Simulation summary

## CuGe2Ni3Si2Sr4 (space group Fmm2, no. 42)
MACE-MPA-0 (machine-learned potential) results
remark: doubtful: the cell and its end members may not have kept one structure
energy of mixing from Sr2Ni2GeSi and Sr2Cu2GeSi in the P4mm structure: 6.493 meV/atom

## Cu3Ge2NiSi2Sr4 (space group Fmm2, no. 42)
MACE-MPA-0 (machine-learned potential) results
remark: doubtful: the cell and its end members may not have kept one structure
energy of mixing from Sr2Ni2GeSi and Sr2Cu2GeSi in the P4mm structure: 11.58 meV/atom